We ran r2SCAN on a (100)-oriented surface of Pb4SnSe2Te3 in Imm2 (8.9-Å-thick slab) and found that its surface energy per unit area is 0.22 J/m2. We ran r2SCAN on a selenium substitutional on chlorine in ReCl2Br2 in Immm (1 in every 12 substituted) and found that its net spin magnetic moment per cell is 1 μB and its largest single-site spin moment (m_max) is 1.496 μB.